Computed values

Formula; System; Theory; Remark; Core-level O 1s binding-energy shift (relative to its element's mean in the defect-free film) [eV]
low-density amorphous structure of InGaZnO4 at 5.53 grams per cubic centimetre; "O atom (neighbours Ga at 1.82 Å (which has 4 O), In at 2.04 Å (5 O), In at 2.26 Å (4 O); 3.21 Å from the defect) at an O vacancy (charge 0; the missing O was bonded to 2 In and 1 Ga; nearest metals In at 1.9 Å, In at 2.0 Å, Ga at 2.9 Å, Zn at 3.9 Å and Zn at 4.0 Å)"; r2SCAN ΔSCF; "not checked against measurements; a learned potential made the glass"; -0.61